Simulation summary

Task: estimate the r2SCAN+rVV10 result for ZnBeTe2 (R3m).
Answer: bulk modulus B0 56 GPa

Q: What does r2SCAN+rVV10 give for a (011̄2) slab of Pt₃Ag₂Au₄ (P3̄m1, trigonal)?
A: The E_vac − EF is 5.19 eV.